PET-OMat-S (machine-learned potential) run on PtNiGeSi (010) surface (space group P21/m), 5.3-Å-thick slab finished: surface energy = 1.31 J/m²